Relaxed structures from a DFT study of interstitial Ni at the threading edge (a-type) dislocation in GaN (P63mc)

They can include metastable forms and reference structures, such as a clean host or a free molecule. Learned potentials proposed many of the starting structures, and made any amorphous part.

The defect in the dipole's cell (Ga340N340Ni, charge +1, net moment 1 μB), relaxed in r2SCAN:
681
Lattice="27.1075 0 -0.0001 1.6682 27.6389 -0.0003 0 0 10.3674" pbc="T T T"
Ga 19.437 0.192 0.003
Ga 22.797 0.188 0.001
Ga 16.026 0.366 0.002
Ga 26.21 0.36 0.003
Ga 2.512 0.548 0.002
Ga 12.637 0.554 -0.001
Ga 5.905 0.707 0
Ga 9.259 0.712 -0.001
Ga 24.234 13.946 -0.001
Ga 21.289 19.262 0.01
Ga 18.412 19.787 -0.001
Ga 27.012 19.869 0.001
Ga 2.962 20.052 0.001
Ga 6.072 20.154 -0.001
Ga 28.232 22.702 -0.001
Ga 4.375 22.847 -0.001
Ga 22.795 25.034 0.014
Ga 19.256 25.265 0.008
Ga 26.281 25.258 0.009
Ga 15.878 25.434 -0.001
Ga 2.579 25.454 0.004
Ga 5.93 25.597 0
Ga 9.239 25.646 -0.001
Ni 21.512 21.166 1.744
N 18.034 8.449 1.944
N 21.159 8.382 1.945
N 24.294 8.406 1.945
N 27.406 8.524 1.943
N 14.944 8.598 1.942
N 3.337 8.743 1.935
N 11.932 8.817 1.93
N 6.163 9.152 1.888
N 9.118 9.203 1.88
N 19.646 11.199 1.937
N 22.708 11.164 1.938
N 16.615 11.348 1.937
N 25.762 11.251 1.937
N 1.658 11.464 1.935
N 13.626 11.56 1.933
N 4.589 11.78 1.92
N 10.692 11.837 1.916
N 7.635 11.93 1.913
N 21.188 13.939 1.929
N 24.219 13.967 1.93
N 18.184 14.089 1.932
N 27.205 14.187 1.935
N 15.207 14.318 1.935
N 3.062 14.465 1.932
N 12.23 14.537 1.93
N 6.1 14.632 1.928
N 9.182 14.654 1.927
N 22.711 16.655 1.917
N 19.728 16.799 1.925
N 25.669 16.888 1.932
N 16.777 17.075 1.936
N 1.524 17.178 1.938
N 13.778 17.27 1.936
N 4.561 17.351 1.937
N 7.643 17.42 1.936
N 10.729 17.392 1.936
N 21.303 19.383 1.885
N 24.112 19.541 1.915
N 18.422 19.816 1.937
N 27.024 19.886 1.941
N 15.396 19.999 1.94
N 2.966 20.061 1.943
N 12.319 20.123 1.942
N 6.073 20.158 1.943
N 9.202 20.179 1.943
N 17.263 22.648 1.948
N 20.397 22.554 1.925
N 19.436 0.158 1.972
N 22.789 0.154 1.971
N 16.032 0.329 1.965
N 26.205 0.322 1.966
N 2.509 0.513 1.964
N 12.642 0.521 1.964
N 5.904 0.684 1.968
N 9.26 0.691 1.968
N 17.81 2.93 1.962
N 21.124 2.874 1.962
N 24.442 2.914 1.962
N 0.713 3.06 1.962
N 14.446 3.088 1.961
N 4.131 3.258 1.966
N 11.042 3.289 1.965
N 7.59 3.464 1.979
N 19.514 5.63 1.955
N 22.765 5.616 1.955
N 16.249 5.723 1.956
N 26.038 5.683 1.957
N 2.259 5.84 1.96
N 12.934 5.895 1.958
N 5.677 6.113 1.971
N 9.521 6.171 1.968
N 25.008 22.49 1.952
N 28.252 22.697 1.953
N 4.381 22.837 1.953
N 14.049 22.806 1.95
N 7.611 22.907 1.952
N 10.832 22.896 1.951
N 22.771 24.99 1.99
N 19.274 25.221 1.972
N 26.279 25.224 1.974
N 2.579 25.424 1.963
N 15.883 25.406 1.961
N 5.929 25.575 1.961
N 9.24 25.628 1.96
N 12.544 25.567 1.96
Ga 19.458 2.021 2.592
Ga 22.787 2.016 2.592
Ga 16.09 2.173 2.591
Ga 26.164 2.16 2.594
Ga 2.462 2.348 2.596
Ga 12.701 2.364 2.593
Ga 5.89 2.539 2.598
Ga 9.287 2.55 2.596
Ga 21.135 4.722 2.59
Ga 17.86 4.778 2.589
Ga 24.415 4.759 2.59
Ga 0.631 4.893 2.591
Ga 14.547 4.925 2.588
Ga 4.022 5.089 2.597
Ga 11.163 5.127 2.592
Ga 7.578 5.326 2.632
Ga 19.575 7.471 2.59
Ga 22.734 7.456 2.591
Ga 25.891 7.52 2.591
Ga 16.436 7.562 2.589
Ga 1.906 7.661 2.592
Ga 13.341 7.715 2.589
Ga 4.935 7.874 2.593
Ga 10.343 7.925 2.588
Ga 21.168 10.214 2.59
Ga 24.262 10.237 2.591
Ga 18.086 10.284 2.59
Ga 15.049 10.438 2.587
Ga 27.33 10.358 2.591
Ga 3.231 10.58 2.587
Ga 12.059 10.653 2.583
Ga 6.148 10.945 2.584
Ga 9.144 10.984 2.581
Ga 19.647 13.019 2.588
Ga 22.713 12.981 2.589
Ga 25.773 13.073 2.589
Ga 16.627 13.181 2.586
Ga 1.664 13.299 2.587
Ga 13.646 13.4 2.583
Ga 4.625 13.59 2.587
Ga 10.676 13.643 2.585
Ga 7.646 13.725 2.585
Ga 21.185 15.738 2.587
Ga 24.254 15.767 2.588
Ga 18.171 15.909 2.584
Ga 27.236 16.012 2.589
Ga 15.211 16.157 2.585
Ga 3.093 16.289 2.589
Ga 6.119 16.447 2.588
Ga 12.218 16.36 2.587
Ga 9.179 16.468 2.587
Ga 22.75 18.417 2.605
Ga 19.74 18.598 2.591
Ga 25.679 18.697 2.595
Ga 16.832 18.912 2.586
Ga 1.5 19.009 2.593
Ga 13.816 19.1 2.588
Ga 4.546 19.177 2.59
Ga 7.642 19.245 2.588
Ga 10.744 19.218 2.588
Ga 18.764 21.622 2.596
Ga 26.738 21.697 2.599
Ga 15.597 21.824 2.584
Ga 2.81 21.884 2.59
Ga 6.015 21.986 2.588
Ga 9.217 22.009 2.587
Ga 12.411 21.953 2.586
Ga 20.951 24.289 2.61
Ga 24.625 24.29 2.609
Ga 17.51 24.476 2.586
Ga 28.048 24.515 2.594
Ga 14.167 24.639 2.587
Ga 4.293 24.666 2.59
Ga 7.596 24.742 2.589
Ga 10.874 24.732 2.588
Ga 22.781 26.897 2.595
Ga 19.356 27.063 2.591
Ga 26.21 27.063 2.596
Ga 15.957 27.244 2.591
Ga 2.517 27.255 2.594
Ga 5.907 27.415 2.592
Ga 12.583 27.411 2.59
Ga 9.249 27.473 2.592
Ga 7.655 8.443 2.713
Ga 23.798 21.245 2.712
N 21.136 4.734 4.548
N 17.863 4.79 4.547
N 24.413 4.776 4.548
N 0.625 4.917 4.549
N 14.556 4.942 4.547
N 19.578 7.471 4.537
N 22.733 7.458 4.538
N 25.884 7.521 4.536
N 16.446 7.557 4.534
N 1.89 7.654 4.53
N 13.365 7.702 4.527
N 4.905 7.851 4.521
N 10.383 7.896 4.515
N 7.662 8.149 4.507
N 21.167 10.208 4.532
N 24.265 10.231 4.532
N 18.083 10.273 4.531
N 27.337 10.345 4.53
N 15.045 10.42 4.528
N 3.243 10.561 4.525
N 12.054 10.633 4.521
N 6.167 10.9 4.502
N 9.133 10.944 4.497
N 19.639 13.008 4.525
N 22.716 12.974 4.526
N 25.786 13.06 4.526
N 16.616 13.163 4.526
N 1.682 13.28 4.527
N 13.633 13.378 4.526
N 4.644 13.566 4.518
N 10.664 13.62 4.516
N 7.65 13.704 4.513
N 21.18 15.727 4.516
N 24.263 15.759 4.517
N 18.162 15.896 4.52
N 27.246 15.998 4.527
N 15.204 16.137 4.528
N 3.105 16.271 4.527
N 12.21 16.342 4.526
N 6.126 16.432 4.525
N 9.176 16.454 4.524
N 22.723 18.412 4.502
N 19.761 18.599 4.505
N 25.646 18.693 4.522
N 16.851 18.897 4.527
N 1.489 18.995 4.535
N 13.823 19.087 4.533
N 4.544 19.168 4.534
N 7.642 19.238 4.533
N 10.745 19.209 4.533
N 18.865 21.608 4.542
N 15.634 21.818 4.544
N 2.792 21.887 4.547
N 6.011 21.991 4.544
N 9.22 22.012 4.543
N 12.424 21.953 4.543
N 19.457 2.037 4.557
N 22.788 2.035 4.557
N 16.093 2.194 4.553
N 26.163 2.19 4.554
N 2.461 2.381 4.557
N 12.704 2.389 4.556
N 5.892 2.561 4.566
N 9.288 2.569 4.566
N 4.018 5.117 4.558
N 11.17 5.15 4.556
N 7.586 5.335 4.59
N 23.562 21.299 4.555
N 26.68 21.699 4.557
N 20.964 24.259 4.565
N 24.605 24.315 4.575
N 17.526 24.481 4.555
N 28.036 24.534 4.559
N 4.288 24.685 4.553
N 10.878 24.744 4.55
N 14.177 24.65 4.551
N 7.596 24.756 4.551
N 22.777 26.906 4.57
N 19.363 27.08 4.557
N 26.207 27.093 4.561
N 2.515 27.286 4.557
N 15.962 27.266 4.555
N 5.909 27.44 4.557
N 12.585 27.431 4.556
N 9.251 27.492 4.557
Ga 19.437 0.191 5.187
Ga 22.798 0.189 5.187
Ga 16.027 0.365 5.187
Ga 26.211 0.36 5.187
Ga 2.513 0.548 5.186
Ga 12.638 0.553 5.184
Ga 5.905 0.707 5.184
Ga 9.259 0.712 5.183
Ga 21.125 2.897 5.182
Ga 24.447 2.943 5.182
Ga 17.808 2.956 5.181
Ga 0.715 3.093 5.182
Ga 14.445 3.118 5.18
Ga 4.132 3.293 5.182
Ga 11.041 3.323 5.179
Ga 7.59 3.475 5.182
Ga 19.515 5.64 5.178
Ga 22.765 5.627 5.179
Ga 16.253 5.733 5.175
Ga 26.036 5.697 5.177
Ga 2.254 5.855 5.173
Ga 12.939 5.905 5.168
Ga 5.679 6.138 5.169
Ga 9.514 6.204 5.164
Ga 18.034 8.44 5.179
Ga 21.159 8.378 5.18
Ga 24.294 8.4 5.181
Ga 27.405 8.513 5.181
Ga 14.949 8.582 5.178
Ga 3.333 8.724 5.179
Ga 11.942 8.794 5.175
Ga 6.201 9.096 5.159
Ga 9.093 9.147 5.153
Ga 22.711 11.15 5.182
Ga 19.64 11.182 5.181
Ga 25.773 11.235 5.182
Ga 16.605 11.326 5.179
Ga 1.672 11.443 5.178
Ga 13.616 11.535 5.175
Ga 4.614 11.75 5.173
Ga 10.675 11.808 5.171
Ga 7.639 11.904 5.17
Ga 21.185 13.915 5.183
Ga 24.234 13.948 5.184
Ga 18.168 14.063 5.18
Ga 27.227 14.166 5.18
Ga 15.189 14.29 5.177
Ga 3.086 14.441 5.178
Ga 12.212 14.513 5.177
Ga 6.112 14.614 5.176
Ga 9.177 14.636 5.176
Ga 22.721 16.62 5.189
Ga 19.715 16.755 5.186
Ga 25.684 16.875 5.183
Ga 16.76 17.047 5.181
Ga 1.541 17.156 5.183
Ga 13.764 17.247 5.18
Ga 4.572 17.336 5.182
Ga 7.645 17.409 5.18
Ga 10.722 17.377 5.18
Ga 24.081 19.576 5.177
Ga 18.423 19.784 5.194
Ga 27.009 19.869 5.187
Ga 15.4 19.979 5.185
Ga 2.96 20.051 5.186
Ga 12.319 20.113 5.182
Ga 6.072 20.154 5.183
Ga 9.201 20.174 5.182
Ga 24.926 22.477 5.187
Ga 17.28 22.656 5.198
Ga 28.231 22.702 5.184
Ga 4.375 22.847 5.184
Ga 14.058 22.811 5.183
Ga 7.61 22.916 5.182
Ga 10.835 22.903 5.182
Ga 22.8 25.037 5.206
Ga 19.256 25.264 5.203
Ga 26.282 25.259 5.194
Ga 15.879 25.433 5.186
Ga 2.579 25.454 5.187
Ga 5.931 25.597 5.184
Ga 9.24 25.645 5.183
Ga 12.543 25.586 5.183
Ga 21.297 19.257 5.335
Ga 20.391 22.574 5.305
N 16.031 0.332 7.149
N 2.509 0.512 7.148
N 12.643 0.52 7.148
N 17.81 2.931 7.146
N 21.124 2.875 7.145
N 24.442 2.913 7.146
N 0.712 3.059 7.146
N 14.445 3.089 7.144
N 4.13 3.258 7.15
N 11.043 3.289 7.149
N 19.514 5.63 7.138
N 22.765 5.616 7.139
N 16.249 5.723 7.139
N 26.038 5.683 7.14
N 2.258 5.84 7.144
N 12.934 5.895 7.142
N 18.034 8.45 7.128
N 21.159 8.383 7.129
N 24.294 8.406 7.129
N 27.406 8.524 7.127
N 14.944 8.598 7.125
N 3.336 8.743 7.119
N 11.931 8.817 7.113
N 6.163 9.152 7.072
N 9.117 9.202 7.064
N 19.646 11.2 7.121
N 22.708 11.165 7.121
N 16.615 11.348 7.121
N 25.762 11.252 7.121
N 1.658 11.464 7.119
N 13.625 11.56 7.117
N 4.589 11.779 7.104
N 10.692 11.837 7.1
N 7.634 11.93 7.096
N 21.188 13.94 7.114
N 24.22 13.97 7.115
N 18.183 14.091 7.117
N 27.206 14.187 7.118
N 15.206 14.317 7.119
N 3.062 14.466 7.116
N 12.229 14.537 7.114
N 6.1 14.632 7.112
N 9.182 14.654 7.111
N 22.711 16.658 7.102
N 19.725 16.802 7.11
N 25.668 16.889 7.115
N 16.773 17.074 7.121
N 1.523 17.178 7.122
N 13.776 17.269 7.12
N 4.56 17.351 7.121
N 7.642 17.421 7.12
N 10.728 17.392 7.12
N 21.297 19.522 7.132
N 24.107 19.544 7.092
N 18.404 19.813 7.115
N 27.016 19.883 7.126
N 15.393 19.996 7.124
N 2.962 20.061 7.127
N 12.318 20.122 7.126
N 6.071 20.158 7.127
N 9.201 20.178 7.126
N 20.488 22.474 7.131
N 24.97 22.481 7.143
N 17.286 22.634 7.141
N 28.242 22.694 7.138
N 4.377 22.836 7.137
N 14.056 22.803 7.136
N 7.61 22.907 7.136
N 10.834 22.895 7.135
N 2.577 25.422 7.147
N 15.885 25.402 7.146
N 5.929 25.574 7.145
N 9.24 25.627 7.144
N 12.545 25.565 7.144
N 19.435 0.159 7.155
N 22.787 0.152 7.156
N 26.204 0.32 7.15
N 5.904 0.684 7.152
N 9.26 0.69 7.152
N 7.59 3.464 7.163
N 5.677 6.112 7.155
N 9.521 6.171 7.152
N 22.774 24.988 7.175
N 19.268 25.227 7.158
N 26.274 25.218 7.158
Ga 22.696 18.452 7.746
Ga 19.773 18.638 7.742
Ga 18.873 21.613 7.729
Ga 19.458 2.02 7.775
Ga 22.786 2.014 7.776
Ga 16.09 2.173 7.775
Ga 26.163 2.159 7.777
Ga 2.461 2.348 7.779
Ga 12.701 2.363 7.776
Ga 5.89 2.539 7.781
Ga 9.287 2.549 7.78
Ga 21.135 4.722 7.774
Ga 17.86 4.778 7.772
Ga 24.414 4.759 7.774
Ga 0.631 4.893 7.775
Ga 14.547 4.926 7.772
Ga 4.022 5.089 7.78
Ga 11.163 5.127 7.776
Ga 7.578 5.326 7.816
Ga 19.575 7.472 7.774
Ga 22.734 7.456 7.774
Ga 25.891 7.52 7.775
Ga 16.436 7.562 7.773
Ga 1.906 7.661 7.776
Ga 13.341 7.715 7.773
Ga 4.935 7.874 7.776
Ga 10.342 7.925 7.771
Ga 21.168 10.215 7.774
Ga 24.262 10.238 7.774
Ga 18.086 10.285 7.773
Ga 15.048 10.438 7.771
Ga 27.33 10.358 7.774
Ga 3.231 10.58 7.77
Ga 12.058 10.653 7.766
Ga 6.148 10.945 7.768
Ga 9.143 10.984 7.765
Ga 19.646 13.021 7.771
Ga 22.713 12.983 7.772
Ga 25.773 13.075 7.773
Ga 16.627 13.182 7.769
Ga 1.664 13.299 7.77
Ga 13.646 13.399 7.767
Ga 4.625 13.59 7.771
Ga 10.675 13.643 7.769
Ga 7.646 13.725 7.769
Ga 21.183 15.745 7.768
Ga 24.25 15.774 7.772
Ga 18.173 15.915 7.766
Ga 27.235 16.013 7.772
Ga 15.21 16.156 7.768
Ga 3.092 16.29 7.773
Ga 6.119 16.447 7.772
Ga 12.217 16.359 7.77
Ga 9.178 16.468 7.771
Ga 25.664 18.696 7.779
Ga 16.837 18.915 7.77
Ga 1.495 19.009 7.776
Ga 13.816 19.1 7.77
Ga 4.544 19.177 7.774
Ga 7.641 19.245 7.772
Ga 10.743 19.218 7.771
Ga 26.723 21.694 7.779
Ga 15.617 21.821 7.762
Ga 2.804 21.883 7.773
Ga 6.014 21.986 7.771
Ga 9.217 22.009 7.771
Ga 12.415 21.952 7.768
Ga 20.943 24.215 7.757
Ga 24.611 24.289 7.792
Ga 17.519 24.464 7.764
Ga 28.044 24.513 7.778
Ga 14.17 24.637 7.77
Ga 4.292 24.665 7.774
Ga 7.595 24.742 7.773
Ga 10.875 24.732 7.772
Ga 22.774 26.888 7.778
Ga 19.357 27.058 7.774
Ga 26.207 27.059 7.779
Ga 15.959 27.241 7.773
Ga 2.516 27.253 7.778
Ga 5.907 27.414 7.776
Ga 12.584 27.41 7.774
Ga 9.25 27.473 7.775
Ga 7.655 8.443 7.897
Ga 23.771 21.212 7.889
N 19.457 2.037 9.741
N 22.788 2.034 9.741
N 16.093 2.195 9.737
N 26.163 2.19 9.738
N 2.461 2.381 9.741
N 12.703 2.39 9.74
N 5.892 2.561 9.75
N 9.287 2.569 9.749
N 21.136 4.733 9.732
N 17.863 4.79 9.731
N 24.413 4.776 9.732
N 0.625 4.917 9.733
N 14.556 4.942 9.731
N 4.018 5.117 9.742
N 11.17 5.15 9.739
N 19.578 7.471 9.721
N 22.733 7.458 9.721
N 25.884 7.521 9.719
N 16.446 7.557 9.718
N 1.89 7.654 9.714
N 13.365 7.702 9.711
N 4.905 7.851 9.704
N 10.383 7.896 9.698
N 7.662 8.149 9.691
N 21.167 10.208 9.715
N 24.265 10.23 9.715
N 18.083 10.273 9.714
N 27.338 10.344 9.714
N 15.045 10.419 9.712
N 3.243 10.561 9.709
N 12.053 10.633 9.705
N 6.167 10.9 9.686
N 9.133 10.944 9.681
N 19.638 13.008 9.709
N 22.716 12.973 9.71
N 25.787 13.059 9.71
N 16.614 13.162 9.71
N 1.683 13.279 9.71
N 13.633 13.378 9.709
N 4.644 13.565 9.702
N 10.663 13.62 9.7
N 7.649 13.704 9.696
N 21.179 15.728 9.701
N 24.265 15.757 9.703
N 18.157 15.892 9.704
N 27.248 15.997 9.71
N 15.201 16.136 9.712
N 3.106 16.27 9.711
N 12.208 16.342 9.71
N 6.126 16.432 9.708
N 9.176 16.454 9.708
N 22.742 18.401 9.661
N 19.727 18.586 9.673
N 25.651 18.691 9.708
N 16.841 18.897 9.716
N 1.491 18.994 9.718
N 13.818 19.086 9.717
N 4.544 19.167 9.718
N 7.641 19.238 9.717
N 10.743 19.209 9.717
N 23.565 21.291 9.732
N 18.829 21.603 9.705
N 26.682 21.698 9.737
N 15.622 21.818 9.726
N 2.793 21.887 9.73
N 6.011 21.991 9.727
N 9.219 22.012 9.726
N 12.421 21.953 9.726
N 20.954 24.262 9.734
N 17.525 24.483 9.74
N 28.035 24.534 9.743
N 4.288 24.685 9.737
N 10.878 24.745 9.734
N 14.175 24.651 9.735
N 7.596 24.757 9.734
N 19.362 27.083 9.743
N 26.206 27.092 9.744
N 2.515 27.286 9.74
N 15.962 27.267 9.739
N 5.908 27.44 9.741
N 12.585 27.431 9.74
N 9.251 27.492 9.741
N 7.586 5.335 9.774
N 24.602 24.312 9.761
N 22.775 26.904 9.754
Ga 9.514 6.204 10.347
Ga 6.201 9.096 10.343
Ga 9.093 9.147 10.337
Ga 21.125 2.897 10.365
Ga 24.447 2.942 10.365
Ga 17.808 2.957 10.364
Ga 0.715 3.093 10.366
Ga 14.444 3.118 10.363
Ga 4.132 3.293 10.366
Ga 11.041 3.323 10.363
Ga 7.59 3.475 10.366
Ga 19.515 5.64 10.362
Ga 22.765 5.627 10.363
Ga 16.253 5.733 10.358
Ga 26.036 5.697 10.361
Ga 2.254 5.855 10.357
Ga 12.939 5.905 10.352
Ga 5.679 6.138 10.352
Ga 18.034 8.44 10.363
Ga 21.159 8.377 10.364
Ga 24.294 8.4 10.364
Ga 27.405 8.513 10.364
Ga 14.949 8.581 10.361
Ga 3.333 8.724 10.363
Ga 11.941 8.793 10.358
Ga 22.711 11.149 10.365
Ga 19.64 11.182 10.364
Ga 25.774 11.234 10.365
Ga 16.605 11.325 10.362
Ga 1.673 11.442 10.362
Ga 13.616 11.534 10.359
Ga 4.614 11.75 10.357
Ga 10.675 11.807 10.354
Ga 7.638 11.904 10.353
Ga 21.184 13.915 10.365
Ga 18.167 14.06 10.362
Ga 27.227 14.165 10.364
Ga 15.188 14.289 10.36
Ga 3.086 14.441 10.362
Ga 12.211 14.512 10.36
Ga 6.112 14.614 10.36
Ga 9.176 14.636 10.359
Ga 22.722 16.62 10.365
Ga 19.709 16.752 10.363
Ga 25.686 16.873 10.366
Ga 16.757 17.046 10.362
Ga 1.542 17.155 10.366
Ga 13.763 17.247 10.363
Ga 4.572 17.336 10.365
Ga 7.645 17.409 10.363
Ga 10.721 17.377 10.363
Ga 24.087 19.566 10.36
Ga 15.393 19.981 10.366
Ga 12.316 20.114 10.365
Ga 9.2 20.174 10.365
Ga 24.932 22.473 10.364
Ga 20.362 22.563 10.36
Ga 17.267 22.655 10.358
Ga 14.052 22.813 10.363
Ga 7.61 22.916 10.366
Ga 10.833 22.903 10.365
Ga 12.542 25.587 10.366
